Simulation summary

With r2SCAN+rVV10, we obtain for AuKAsS₃ (C2/m, #12) an E(VB) − E(VB−1) of 0.22 eV.